formula; system; theory; remark; In 1s binding energy shift without final-state effects, relative to the In average in the defect-free film [eV]; initial-state contribution to the In 1s binding energy shift, referenced to the same atom with no defect present [eV]
a-InGaZnO4 model prepared by cooling at 270 K/ps; "In atom (bonded to 5 O; 2.57 Å from the defect) at interstitial H (charge -1; as H on metal; nearest metals In at 1.8 Å, In at 1.9 Å, In at 2.6 Å, Zn at 3.2 Å and In at 3.6 Å)"; r2SCAN meta-GGA; "not checked against measurements; a learned potential made the glass; usually not the lowest form at this charge; without the cell's charged background, about 0.2 eV higher per unit of positive charge; with the core hole its sign may differ"; 0.03; 0.23